Computed values

KFe3 (R-3m)
functional: DFT (r2SCAN)
magnetization M: 0.00 μB/atom

BaMn3FeF11 (C2)
functional: DFT (r2SCAN)
magnetization M: 0.00 μB/atom

BaSiO3 (barium metasilicate) (Pbcm)
functional: DFT (r2SCAN)
atomic volume: 14.5 A^3/atom

Ca2RuO5 (P-1)
functional: DFT (r2SCAN)
calculated Eg: 0.00 eV